## the reaction CoCp(CO)2* → CoCp(CO)* + CO* on Si-terminated CoSi2(111) precovered with 8.1 H per nm², 1.49 nm² cell
RPBE//rev-vdW-DF2 results
remark: the layer has a lower arrangement that the search missed; it binds differently on the clean surface
TS energy shift, covered minus clean surface, gas-referenced: -0.13 eV

## amorphous In-Zn oxide (In:Zn = 2:1), O atom (bonded to 2 In and 2 Zn; 2.62 Å from the defect) at interstitial H (charge -1; as H on metal; nearest metals Zn at 1.9 Å, In at 2.0 Å, Zn at 2.1 Å, Zn at 2.8 Å and In at 3.3 Å)
HSE06 on r2SCAN geometries results
remark: such values missed their lab check; a learned potential made the glass; usually not the lowest form at this charge
¹⁷O C_Q: 2.64 MHz

## InAs(110) at zero adsorbate coverage, etch step (*As)2(*AsCl)InCl → the surface without it + InCl(g) (InCl leaving; once the site has reacted with 1 Cl2), 1.57 nm² cell
RPBE//r2SCAN+rVV10 results
remark: not checked against measurements; it's only for a move to another site; other bonds change too; the saddle covers only part of the step; the saddle may be that of another motion
ΔE‡: 1.92 eV
energy barrier of the back reaction from the adsorbed products: 1.01 eV
overall energy barrier, desorption included (largest energy rise from any state to any later state): 1.92 eV

## adsorbate-free θ-phase TaN(0001) with Ta as the top layer, ordered monolayer of the carboxylic acid C5H10O2 (R-COOH → RCOO* + ½ H2, R = butyl), 4.48 molecules per nm², 1 per cell
rev-vdW-DF2 results
remark: this kind of calculation missed its lab check; such changes were mostly too negative; a carboxylate has bent over, and binds through its carbon too
work function shift ΔΦ on coating: -2.39 eV